Calculated properties

HSE06 hybrid DFT run on cubic ZnS, vanadium-for-Zn substitution, ground-state structure at each charge state q (remark: not checked against measurements) finished: principal value of the isotropic elastic dipole tensor, P, for q = +1 and EF = E_VBM (positive = expansive) = 2.4 eV
HSE06 hybrid DFT run on monoclinic HfO₂ (P2₁/c, No. 14), Liᵢ-Y_Hf complex, charge +1, spin 1/2, about C1 symmetry, nucleus: O with 2 Hf at 2.10 to 2.23 Å and 1 Y at 2.28 Å, with the most spin (remark: a lower, rearranged state exists) finished: ¹⁷O Fermi contact term = -43.8 MHz, uniaxial hyperfine constant b of the oxygen-17 nucleus (A∥ = a + 2b) = -120 MHz, ¹⁷O CQ = -14.4 MHz, EFG asymmetry parameter η = 0.09, atomic spin population (Voronoi partitioning) = 0.804 electrons, Ns↑ − Ns↓ in the atom's PAW sphere = 0.011 electrons
r2SCAN+rVV10 run on bare GaAs(110), Al atom (in C2H6Al; bonded to 2 C, and to 2 As of the surface) of the adsorbed product of the step AlMe3 → AlMe2* + Me*, coverage 0.74 per nm² (remark: the product may have lower forms) finished: d_min(Al–C) = 1.95 Å, longest Al–C bond length = 1.97 Å, minimum Al–As bond distance to the substrate = 2.56 Å, longest Al–As bond length to the surface = 2.67 Å, height relative to the topmost heavy atom of the surface before adsorption = 1.5 Å
ωB97M-V//r2SCAN+rVV10 run on β-ZrF4(100) with one added ZrF4 unit, ligand transfer F* + TiCl4 → Cl* + TiFCl3, which hands Cl to the added Zr atom (originally bonded to 6 F; already with 2 Cl in place of as many F), 1.54 nm² cell (remark: not checked against measurements; other bonds change too) finished: reaction energy from the separated reactants to the separated products = 0.11 eV, E_des of the gaseous product = 0.42 eV
ωB97M-V//r2SCAN+rVV10 run on fluorinated anatase TiO₂(101) carrying 10.3 F/nm², reaction Ti(HCOO)2* + 2 F* → Ti vacancy + TiF2(HCOO)2(g) at a top Ti atom (originally bonded to 4 O and 2 F), A = 1.16 nm² per surface cell (remark: not checked against measurements) finished: E_des of the etch product = 3.52 eV
RPBE run on an O vacancy near the interface of amorphous Y2O3 on amorphous SiO2, 1.3 Å into the amorphous Y2O3 from interface 1, total charge 0, reaction: among the atoms of the O vacancy + H2, a step that breaks Y-O, Y-H, Y-O and Y-H and forms Y-H, Y-O, Y-H and Y-H (remark: one path at one site in one model; an end point may not be fully relaxed; the path dips below its end; not checked against measurements) finished: reaction energy, ΔE = -0.09 eV
r2SCAN meta-GGA run on In-Zn-O in the amorphous phase (In:Zn at. ratio 2:1), In atom (bonded to 5 O; 3.40 Å from the defect) at an O vacancy (charge +2; the missing O was bonded to 3 In; nearest metals In at 2.0 Å, In at 2.0 Å, In at 2.2 Å, In at 3.4 Å and In at 3.4 Å) (remark: not checked against measurements; a learned potential made the glass; without the cell's charged background, about 0.2 eV higher per unit of positive charge; with the core hole its sign may differ) finished: In 1s binding energy shift without final-state effects, relative to the In average in the defect-free film = 0.00 eV, initial-state In 1s core-level binding energy shift relative to the same atom in the defect-free structure = -0.09 eV
r2SCAN+rVV10 run on Ta adatom on freestanding 1H-MoS₂ (monolayer) with a triple S-column vacancy around one ring (remark: this method missed its lab check; at its deepest site the atom has taken the place of one Mo, which it pushed off) finished: −ΔE_ads at the most stable site, relative to the free atom = 8.22 eV, ΔE at the most stable site vs. bulk Ta = 0.09 eV, energy change from an adatom on the pristine sheet to the most stable site = -5.10 eV
optB88-vdW//rev-vdW-DF2 run on MoO₂Br₂(ads) → MoOBr₂(ads) + O(ads) on Mo(110) at a Si precoverage of 10.7 nm⁻², lateral cell area: 1.12 nm² (remark: the same calculation in rev-vdW-DF2 missed its lab check on clean surfaces' barriers) finished: transition-state energy referenced to the vapour-phase reactant = -1.65 eV
r2SCAN + Kubo-Greenwood on PBEsol geometries run on Rh (Fm-3m, No. 225), zinc atoms randomly occupying rhodium lattice sites, c = 2.9/100 per lattice site, no phonons, direction-averaged finished: electrical resistivity in the T → 0 limit = 8.9 μΩ·cm, residual resistivity per unit defect concentration = 3.1 μΩ cm per % of sites
DD-r2SCAN run on alpha-Al₂O₃, Zn_Al-C_Al complex, ground-state structure at each charge state q (remark: not checked against measurements) finished: defect relaxation volume in charge state +1 at EF = E_VBM = 7.2 Å³, relaxation volume ΔV_rel of the +1 charge state, Fermi energy at the conduction band edge = 15.2 Å³
r2SCAN on r2SCAN+rVV10 geometries run on α-cristobalite SiO2(101) with 4.9 single silanols per nm², C atom (in a molecule with no bond to the surface; bonded to H, 2 C and Zr; one of 5 alike) of intact adsorbed ZrCp(NMe2)3, coverage 0.61 per nm² (remark: at best metastable, as a reacted form is lower) finished: atoms-in-molecules (AIM) charge on C in the ground state = -0.28 e, final-state partial charge on C from Bader analysis, including the charge of the core hole = -1.29 e, extra electrons in the adsorbate's Bader volumes with the core hole relative to the ground state (overestimate of charge transfer) = 0.06, initial-state C 1s CLS range over like atoms (max − min) = 0.10 eV